formula & case & theory & remark & axial ⁴⁷Ti hyperfine coupling b (A∥ = a + 2b) [MHz] \\
\hline
cubic gallium arsenide & Ti$_{\mathrm{i}}$ center, charge +2, spin 1, about C3v symmetry, nucleus: Ti with 4 Ga at 2.66 to 2.71 Å and 6 As at 2.79 to 2.87 Å, part of the defect and with the most spin & HSE06 hybrid DFT & transition-metal guests' couplings missed their lab check; the orbital term is left out, and may be large & 3.80 \\